First-principles data

amorphous Sb28Ge27Se39Te6 | r2SCAN with HSE06's shift (remark: a learned potential made the glass) | refractive index n at λ = 1550 nm 4.224
a-LaAlON (33.4 at.% La, 7.8 at.% Al, 52.9 at.% O and 5.9 at.% N) | DFT (r2SCAN) (remark: a learned potential made the glass) | ε(0) 24.9
amorphous hafnium barium zirconium oxide (Ba/(Hf+Ba+Zr) = 0.37, Zr/(Hf+Ba+Zr) = 0.25) | r2SCAN with HSE06's shift (remark: a learned potential made the glass) | calculated Eg (Tauc) 5.28 eV | refractive index n at λ = 633 nm 1.963
amorphous Zr53Mg47 oxide | DFT (r2SCAN) (remark: a learned potential made the glass) | ε(0) 19.4
a-Co–W–B–C (60 at.% Co, 6 at.% W, 28 at.% B and 6 at.% C) | DFT (r2SCAN) (remark: a learned potential made the glass) | volumetric mass density 9.026 g/cm³ | mean nearest-neighbour bond distance 2.347 Å | formation energy 0.0515 eV atom⁻¹
amorphous silicon aluminum oxide (Al/(Si+Al) = 0.25) | r2SCAN with HSE06's shift (remark: a learned potential made the glass) | calculated Eg (Tauc) 6.78 eV | refractive index n at λ = 633 nm 1.490
amorphous zirconium aluminum tantalum oxide (Al/(Zr+Al+Ta) = 0.29, Ta/(Zr+Al+Ta) = 0.24) | r2SCAN with HSE06's shift (remark: a learned potential made the glass) | calculated Eg (Tauc) 4.95 eV | refractive index n at λ = 633 nm 2.062
amorphous Fe72B16Hf12 | DFT (r2SCAN) (remark: a learned potential made the glass) | volumetric mass density 8.834 g/cm³ | average atomic coordination 12.1 | mean nearest-neighbour bond distance 2.558 Å | formation energy -0.00564 eV atom⁻¹
a-Zr–Al–Co (77 at.% Zr, 16 at.% Al and 7 at.% Co) | DFT (r2SCAN) (remark: a learned potential made the glass) | volumetric mass density 6.178 g/cm³ | average atomic coordination 12.2 | mean nearest-neighbour bond distance 3.097 Å | formation energy -0.0910 eV atom⁻¹
amorphous aluminum silicon tantalum oxide (Si/(Al+Si+Ta) = 0.3, Ta/(Al+Si+Ta) = 0.2) | DFT (r2SCAN) (remark: a learned potential made the glass) | formation energy -3.001 eV atom⁻¹
a-HfScAlON (24.2 at.% Hf, 10.6 at.% Sc, 3 at.% Al, 48.5 at.% O and 13.7 at.% N) | DFT (r2SCAN) (remark: a learned potential made the glass) | ε(0) 20.3
amorphous Al45Sr27Si23Ba5 oxynitride with 32% N | r2SCAN+rVV10 (remark: a learned potential made the glass) | volumetric mass density 3.612 g/cm³ | Young modulus 98.5 GPa | mean cationic coordination number ⟨CN⟩ 4.92 | mean nearest-neighbour bond distance 2.183 Å | formation energy -2.57 eV atom⁻¹
amorphous tin zinc gallium oxide (Zn/(Sn+Zn+Ga) = 0.39, Ga/(Sn+Zn+Ga) = 0.22) | r2SCAN+rVV10 (remark: a learned potential made the glass) | volumetric mass density 6.064 g/cm³ | Young modulus 118 GPa | mean cationic coordination number ⟨CN⟩ 5.03 | mean nearest-neighbour bond distance 2.010 Å | formation energy -1.75 eV atom⁻¹
amorphous hafnium zirconium niobium aluminum oxide (Zr/(Hf+Zr+Nb+Al) = 0.26, Nb/(Hf+Zr+Nb+Al) = 0.2, Al/(Hf+Zr+Nb+Al) = 0.18) | DFT (r2SCAN) (remark: a learned potential made the glass) | ε(0) 20.6
amorphous lanthanum zirconium aluminum hafnium oxide (Zr/(La+Zr+Al+Hf) = 0.29, Al/(La+Zr+Al+Hf) = 0.27, Hf/(La+Zr+Al+Hf) = 0.12) | r2SCAN+rVV10 (remark: a learned potential made the glass) | volumetric mass density 5.705 g/cm³ | Young modulus 113 GPa | mean cationic coordination number ⟨CN⟩ 6.00 | mean nearest-neighbour bond distance 2.204 Å | formation energy -3.61 eV atom⁻¹
amorphous zirconium hafnium niobium strontium oxide (Hf/(Zr+Hf+Nb+Sr) = 0.26, Nb/(Zr+Hf+Nb+Sr) = 0.23, Sr/(Zr+Hf+Nb+Sr) = 0.15) | r2SCAN with HSE06's shift (remark: a learned potential made the glass) | calculated Eg (Tauc) 4.50 eV | refractive index n at λ = 633 nm 2.107
amorphous boron phosphorus oxide (P/(B+P) = 0.3) | DFT (r2SCAN) (remark: a learned potential made the glass) | ε(0) 4.14
a-Ge–As–Te (21 at.% Ge, 24 at.% As and 55 at.% Te) | r2SCAN with HSE06's shift (remark: a learned potential made the glass; this method failed a lab check: Tauc gap, between like materials) | calculated Eg (Tauc) 0.711 eV
amorphous yttrium silicon zirconium oxide (Si/(Y+Si+Zr) = 0.39, Zr/(Y+Si+Zr) = 0.14) | DFT (r2SCAN) (remark: a learned potential made the glass) | ε(0) 12.8
a-Si0.108B0.311C0.581:H (26 at.% H, density 2.093 g/cm³) | r2SCAN with HSE06's shift (remark: a learned potential made the glass; this method failed a lab check: refractive index) | refractive index n at λ = 633 nm 2.349
amorphous zinc silicon indium aluminum oxide (Si/(Zn+Si+In+Al) = 0.3, In/(Zn+Si+In+Al) = 0.19, Al/(Zn+Si+In+Al) = 0.08) | r2SCAN with HSE06's shift (remark: a learned potential made the glass) | refractive index n at λ = 633 nm 1.778
a-Si–Sb–Te–S (42 at.% Si, 5 at.% Sb, 45 at.% Te and 8 at.% S) | DFT (r2SCAN) (remark: a learned potential made the glass) | ε(0) 11.9
amorphous aluminum silicon oxide (Si/(Al+Si) = 0.45) | r2SCAN with HSE06's shift (remark: a learned potential made the glass) | calculated Eg (Tauc) 6.20 eV | refractive index n at λ = 633 nm 1.585
amorphous silicon barium phosphorus oxide (Ba/(Si+Ba+P) = 0.3, P/(Si+Ba+P) = 0.09) | r2SCAN with HSE06's shift (remark: a learned potential made the glass) | calculated Eg (Tauc) 6.42 eV | refractive index n at λ = 633 nm 1.597